Calculated properties

When HgGa4As4Se (R3m) (+2.4% uniaxial strain along [1-100]) is calculated with DFT-PBEsol, the strain energy per atom is 3.691 meV atom⁻¹ and the uniaxial stress σ (positive in tension) is 2.156 GPa. We ran GW (G0W0 from PBEsol) on Na2RbAsF6 (Fm-3m) and found that its calculated smallest valence-to-conduction band gap at the same k-point is 5.439 eV and its median of the optical transition energies is 11.63 eV.